Fᵢ in B3 AlP (defect charge of -1) was studied in r2SCAN (remark: rough, as an atom is too loosely held to be harmonic), where its minimum principal value of the onsite force-constant tensor Φ_ii of the fluorine atom equals 3.9 eV/Å², its middle eigenvalue of the on-site force-constant matrix of F equals 5.3 eV/Å² and its F self-force constant along the stiffest principal axis equals 6.0 eV/Å².